When CdZnSeTe (space group R3m) (-0.8% biaxial strain in the (10-10) plane) is calculated with r²SCAN, the a-axis length is 4.347 Å, the cell parameter along the c axis is 21.02 Å, the mass per unit volume is 5.609 g/cm³, the ⟨d_NN⟩ is 2.544 Å, the min. Se–1NN distance is 2.441 Å and the first-shell Se bond distance (max.) is 2.655 Å.